1. (101) face of α-cristobalite (SiO2) bearing 4.9 single silanols (≡Si–OH) per square nanometre, reaction O-Zr(NMe2)3* + H2 → O-ZrH(NMe2)2* + HNMe2 (co-reactant's ligand exchange; following O-H* + Zr(NMe2)4 → O-Zr(NMe2)3* + HNMe2; the grafted Zr is bonded to one O and one OH of the surface), simulation box cross-sectional area: 1.63 nm2: r²SCAN+rVV10 (remark: the starting surface has a lower form) Zr–H interatomic distance for the new bond in the product structure 1.96 Å